When the second transition state in the aqueous cleavage of the Si-O bond of Si(OSi(OH)3)(OH)2-OSi(OH)3 (a cluster model of SiO2) by HF (3 further explicit waters, etchant at 1 mol/L, associative path; at this point: H transfer) is calculated with B3LYP-D4/C-PCM, the Si-O distance (bond to the leaving group) is 1.861 Å and the magnitude of the imaginary frequency is 428 cm-1.

We ran B3LYP-D4/C-PCM on aqueous Si(OCH3)2(CH=CH2)-OCH3 (before the bond indicated by the dash is attacked) and found that its Si-O distance (bond to the leaving group) is 1.643 Å.